harmonic transition-state theory on RPBE//rev-vdW-DF2 gives the reaction CH3C* → CH2C* + H* on Ru(10-11) a log10 of the forward rate constant in s⁻¹ (200 °C) of 5.9, a log10 of the forward rate constant in s⁻¹ (300 °C) of 7.1, a log10 of the forward rate constant in s⁻¹ (400 °C) of 7.9 and a log10 of the backward rate constant in s⁻¹ (300 °C, per site at unit coverages) of 8.4.